## O interstitial in the interfacial region of Al2O3 on As-terminated (001) In0.5Ga0.5As, 3.1 Å into the In0.5Ga0.5As from interface 1, the upper As-terminated (001) face of In0.5Ga0.5As against Al2O3, bonded to 1 As + 1 Ga at charge 0, bonded to 1 Al + 1 Ga at charge -2
HISS results
remark: one site in one model; its depth differs with its charge; the same calculation in HSE06 missed its lab check
energy of the 0/-2 transition level relative to the valence-band edge of In0.5Ga0.5As: 0.83 eV